{"formula": "Co₂YZn", "sg": "#160", "case": "neutral Zn vacancy, calculated in a cell of 32 atoms", "xc": "SOGGA", "DOS near E_F (about ±0.4 eV) [states/eV per atom]": 0.991, "electron spin polarization in an energy window around E_F [%]": -32.36, "net spin magnetic moment per cell [μ_B]": 18.98, "largest local spin magnetic moment μ_spin [μ_B]": 1.408}
{"formula": "Al₄Mg₅Zn₄", "sg": "#2", "case": "neutral Zn antisite on the Mg site (4-fold site), calculated in a cell of 26 atoms", "xc": "HSE06", "DOS near E_F (about ±0.4 eV) [states/eV per atom]": 0.339}
{"formula": "AgCaLaSi₃", "sg": "#69", "xc": "GGA-PBEsol", "DOS near E_F (about ±0.4 eV) [states/eV per atom]": 0.360}
{"formula": "Ni₅Pd₂PtSi₄", "sg": "#6", "xc": "HSE06", "DOS near E_F (about ±0.4 eV) [states/eV per atom]": 0.152}
{"formula": "Cu₂Hf₂PdScZn₃", "sg": "#38", "xc": "GGA-PBEsol", "DOS near E_F (about ±0.4 eV) [states/eV per atom]": 0.739, "formation energy referenced to the P6̄2m phases of Hf₃PdCu₂Zn₃ and Sc₃PdCu₂Zn₃ [meV atom⁻¹]": 5.175}
{"formula": "Cu₉GeZn₂", "sg": "#123", "case": "neutral B interstitial, calculated in a cell of 48 atoms", "xc": "vdW-DF3-opt2", "DOS near E_F (about ±0.4 eV) [states/eV per atom]": 0.266}
{"formula": "orthorhombic platinum silicide", "case": "Re replacing Pt, 1-in-16 replacement", "xc": "BEEF-vdW", "DOS near E_F (about ±0.4 eV) [states/eV per atom]": 0.256}
{"formula": "Al₂C₃Hf₂Ti₃", "sg": "#166", "case": "neutral Al vacancy, calculated in a cell of 40 atoms", "xc": "GGA-PBEsol", "DOS near E_F (about ±0.4 eV) [states/eV per atom]": 0.408}
{"formula": "beta′-Mg₉Si₅", "case": "Ga replacing Si (site 2 of 3), 1-in-10 replacement", "xc": "r²SCAN", "DOS near E_F (about ±0.4 eV) [states/eV per atom]": 0.197}
{"formula": "RuTi₂", "sg": "#139", "case": "Ta replacing Ti, 1-in-18 replacement", "xc": "HSE06", "DOS near E_F (about ±0.4 eV) [states/eV per atom]": 0.687}
{"formula": "Al₄Ge₂Mg₂Rh", "sg": "#12", "case": "Zn replacing Al, 1-in-16 replacement", "xc": "GGA-PBEsol", "DOS near E_F (about ±0.4 eV) [states/eV per atom]": 0.220}
{"formula": "GaMg₂Ru", "sg": "#194", "case": "Mn replacing Ru, 1-in-8 replacement", "xc": "HSE06", "DOS near E_F (about ±0.4 eV) [states/eV per atom]": 0.453, "electron spin polarization in an energy window around E_F [%]": -1.02, "net spin magnetic moment per cell [μ_B]": 3.603, "largest local spin magnetic moment μ_spin [μ_B]": 4.350}
{"formula": "Au₄CuGa₂Sr", "sg": "#166", "case": "Li replacing Cu, 1-in-4 replacement", "xc": "GGA-PBEsol", "DOS near E_F (about ±0.4 eV) [states/eV per atom]": 0.348}
{"formula": "Ta₂Si (ditantalum silicide)", "sg": "#140", "case": "Bi replacing Si, 1-in-8 replacement", "xc": "optB88-vdW", "DOS near E_F (about ±0.4 eV) [states/eV per atom]": 0.632}
{"formula": "BaAuIn2Ge", "sg": "I4mm", "xc": "r2SCAN+SOC", "DOS near E_F (about ±0.4 eV) [states/eV per atom]": 0.322}
{"formula": "FeIrSi₂Y", "sg": "#119", "case": "Al replacing Fe, 1-in-5 replacement", "xc": "r²SCAN", "DOS near E_F (about ±0.4 eV) [states/eV per atom]": 0.444}